Calculated properties

DFT (PBEsol) run on Ti4MoIr3 (space group I4/mmm), (100) surface, 10.9 Å film finished: surface energy = 2.49 J/m^2
DFT-LDA run on SbPS4(110) surface (space group C222_1), slab thickness = 10.9 Å (remark: doubtful: it includes the strain energy of another functional's geometry) finished: surface energy = -0.06 J/m^2
MACE-MPA-0 (machine-learned potential) run on Pt2NiCu3 (space group I41/amd), (001) surface, 16.5 Å film finished: surface energy = 1.50 J/m^2
MEAM (force field) run on CoNi3 (space group R-3m), (10-10) surface, 6.4 Å film finished: surface energy = 1.95 J/m^2
r2SCAN meta-GGA run on RbPO3(100) surface (space group P2_1/c), slab thickness = 11.9 Å finished: surface energy = 0.29 J/m^2
SG4 run on Cs2KRhCl6 (space group Fm-3m), (110) surface, 11.2 Å film (remark: doubtful: it includes the strain energy of another functional's geometry) finished: surface energy = 0.18 J/m^2
SOGGA run on LaZrCu(001) surface (space group Cmcm), slab thickness = 9.9 Å (remark: doubtful: it includes the strain energy of another functional's geometry) finished: surface energy = 1.33 J/m^2
SCAN+rVV10 run on CrWCN(11-20) surface (space group P3m1), slab thickness = 8.4 Å (remark: doubtful: it includes the strain energy of another functional's geometry) finished: surface energy = 3.39 J/m^2
DFT (PBEsol) run on NaBH4 (space group P42/nmc), (110) surface, 9.0 Å film finished: surface energy = 0.12 J/m^2
DFT-LDA run on SrOsO3(001) surface (space group C2/m), slab thickness = 12.3 Å (remark: doubtful: it includes the strain energy of another functional's geometry) finished: surface energy = 1.23 J/m^2
r2SCAN meta-GGA run on Sc2FePt(110) surface (space group P4/mmm), slab thickness = 11.2 Å finished: surface energy = 1.37 J/m^2
HSE06 hybrid DFT run on Nb7Rh6(10-11) surface (space group R-3m), slab thickness = 4.4 Å (remark: doubtful: it includes the strain energy of another functional's geometry) finished: surface energy = 2.64 J/m^2
DFT (PBEsol) run on RuNi4Al5(101) surface (space group P4/mmm), slab thickness = 11.4 Å finished: surface energy = 2.61 J/m^2
HISS run on CsKC2(010) surface (space group Pnma), slab thickness = 11.7 Å (remark: doubtful: it includes the strain energy of another functional's geometry) finished: surface energy = 0.26 J/m^2
DFT (PBEsol) run on K2HOCl(100) surface (space group P2_1/m), slab thickness = 12.1 Å finished: surface energy = 0.20 J/m^2
SCAN+rVV10 run on Nb2C(010) surface (space group Pnma), slab thickness = 9.2 Å (remark: doubtful: it includes the strain energy of another functional's geometry) finished: surface energy = 3.43 J/m^2